First-principles data

According to DFT-r2SCAN, Ar trapped at a vacancy of Ti in Ti2N in P42/mnm (Ar next to 4 N and 5 Ti) (remark: rough, from a coarse k-mesh) has an Ω$_{rel}$ of 7.2 Å^3. At the TASK level, an O vacancy near the interface of Hf$_{0.5}$Zr$_{0.5}$O$_{2}$ on SiO$_{2}$ on Si(001) (within the amorphous Hf$_{0.5}$Zr$_{0.5}$O$_{2}$ layer, at a distance of 1.7 Å from its first boundary with SiO$_{2}$ (interface 2), site with 3 nearest-neighbor Hf) (remark: one site in one model; not converged with the cell's size; a lower structure may be missing; the same calculation in HSE06 missed its lab check) shows a Fermi energy relative to the Si VBM at which charge states +2 and 0 are equally stable of 0.39 eV. At the LAK on r2SCAN geometries level, an O atom (neighbours Zn at 1.98 Å (which has 4 O), Zn at 2.02 Å (4 O), Zn at 2.02 Å (4 O), In at 2.13 Å (4 O); 4.78 Å from the defect) at an O vacancy holding one H (charge 0; as H on metal; the missing O was bonded to 1 In and 3 Zn; nearest metals Zn at 1.9 Å, Zn at 2.2 Å, Zn at 2.2 Å, In at 2.7 Å and Zn at 3.1 Å) in amorphous In-Zn oxide (In:Zn = 1:5) (remark: not checked against measurements; a learned potential made the glass; it may ionize in a larger cell; this form is never the stable one in HSE06) shows an A$_{iso}$(¹⁷O) of -39.0 MHz, a smallest-magnitude principal value of the ¹⁷O hyperfine tensor of -30.0 MHz, a ¹⁷O hyperfine tensor eigenvalue of second-largest magnitude of -30.0 MHz and a principal value of A(¹⁷O) with the largest magnitude of -57.1 MHz. At the RPBE ΔSCF on r2SCAN+rVV10 geometries level, a Si atom (in C2H6NSi; bonded to N, and to 3 Mo of the surface) of reacted SiH3(NMe2) (split into C2H6NSi (on Mo) and 3 × H (on Mo)) on clean Mo(110) surface (0.89 nm⁻² coverage) (remark: its lab check passed, but had no case like this; other products may be lower) shows a BE(Si 2p3/2) relative to the Fermi edge with single-line experimental calibration of 99.16 eV.